DFT results

a dielectric-dependent hybrid+SOC gives β-Al0.75Ga1.25O3/β-Al0.5In0.5GaO3 on β-Ga2O3(010) a CBO (second layer relative to the first layer) of -0.878 eV, a computed energy gap of the first layer of 5.78 eV and a computed energy gap of the second layer of 4.69 eV. a dielectric-dependent hybrid+SOC predicts that the SrSnO₃/SrₓCa₁₋ₓSnO₃ (x = 0.5) heterojunction, strained to PbSnO₃ (001) (remark: this method failed a lab check: barrier for electrons) has a CBO (second layer relative to the first layer) of 0.0855 eV. a dielectric-dependent hybrid+SOC predicts that BaTiO3/BaSn0.75Ti0.25O3 on SrZr0.25Sn0.75O3(001) (remark: this method failed a lab check: barrier for electrons) has a CBO (second layer relative to the first layer) of 0.682 eV. HSE06+SOC predicts that the InₓGa₁₋ₓSb (x = 0.5)/In₀.₈₇₅Ga₀.₁₂₅As₀.₄₃₇₅Sb₀.₅₆₂₅ heterojunction, strained to InP₀.₃₇₅Sb₀.₆₂₅ (110) (remark: a layer has next to no gap) has a CBO (second layer relative to the first layer) of -0.452 eV, a VBO (first layer relative to the second layer) of 0.222 eV, a computed energy gap of the first layer of 0.273 eV and a computed energy gap of the second layer of 0.0425 eV.